First-principles data

bare tetragonal SrTiO3(001), TiO2-ended, ordered monolayer of the carboxylic acid C7H6O2 (R-COOH → RCOO* + H*, R = phenyl, H* on a surface anion); BEEF-vdW on rev-vdW-DF2 geometries (remark: not checked against measurements; a small difference, which magnifies errors); ΔE per added molecule (2.20 → 3.30 molecules/nm², ΔE < 0 favorable): -2.1 eV; ΔE per added molecule (3.30 → 4.95 molecules/nm², ΔE < 0 favorable): -0.6 eV